Calculated properties

Task: estimate the MACE-MPA-0 (machine-learned potential) result for ordered HfTa0.25Nb0.75N (#107).
Answer: E_f -1.17 eV per atom

Task: estimate the vdW-DF-cx result for CaScSe2 (P4/nmm) (remark: doubtful: it includes the strain energy of another functional's geometry).
Answer: E_f -1.92 eV per atom